Simulation summary

At the r2SCAN level, orthorhombic FeIn6Rh in Pmn2_1 shows a bulk modulus B of 74 GPa.
According to r²SCAN+rVV10, tetragonal Al3Mn2 in I4/mmm has a magnetization M of 0.0 Bohr magnetons per atom.
At the r2SCAN level, monoclinic Nb5O6 in C2/m shows a magnetization M of 0.0 Bohr magnetons per atom.
According to r2SCAN, orthorhombic AcGa3Zr5 in Immm has a V/N of 23 Å3/atom.